Simulation summary

According to r2SCAN+D3(BJ)-ATM, the N_O defect (3-fold site) in MgZnGe2O6 (space group R3) (1 of 24 replaced) has a total magnetic moment per cell of 1 Bohr magnetons and a largest local spin magnetic moment μ_spin of 0.603 Bohr magnetons.